Simulation summary

When the Mo_2 cluster on NH$_2$/H-terminated Si(100)-(2×1) (one NH$_2$ and one H per dimer, all NH$_2$ on the same side of the dimer row) (putative ground state, reactive adsorption included) is calculated with HSE06+D3(BJ)//r2SCAN+rVV10 (remark: the same calculation in r2SCAN+rVV10 missed its lab check; may include a change of the surface itself; an atom lies within the surface; it reacts with the surface, and a lower structure may well be missing), the average energy per atom needed to remove all atoms of the cluster from the surface to vacuum as free atoms is 3.72 eV.